{"compound": "HfRu8Si7", "space_group": "No. 123", "method": "DFT (r2SCAN)", "ΔE_O* (r2SCAN) [eV]": -1.28, "E_ads(C) − E_ads(O) (r2SCAN) [eV]": 3.25}
{"compound": "(111)-oriented FeCoAl2 surface", "space_group": "No. 123", "method": "DFT (r2SCAN)", "ΔE_O* (r2SCAN) [eV]": -1.06, "ΔE_C* (r2SCAN) [eV]": 2.00, "E_ads(C) − E_ads(O) (r2SCAN) [eV]": 3.05}
{"compound": "(0001)-oriented Co8Ir15Zn9 surface", "space_group": "No. 156", "method": "DFT (r2SCAN)", "ΔE_O* (r2SCAN) [eV]": 0.11, "ΔE_N* (r2SCAN) [eV]": -0.73, "E_ads(N) − E_ads(O) (r2SCAN) [eV]": -0.84}
{"compound": "(11-20)-oriented FeGa surface", "space_group": "No. 166", "method": "DFT (r2SCAN)", "ΔE_O* (r2SCAN) [eV]": -0.41}